With TM, we obtain for a freestanding sheet of Br6CdMn2 in C2/m (number of layers: 1) a largest spin moment on one atom of 4.458 μB. Calculations on AsS2Sn6Te3 in C2/m with GGA-PBEsol yield a density of states within about 0.4 eV of the Fermi level of 0.331 states/eV per atom.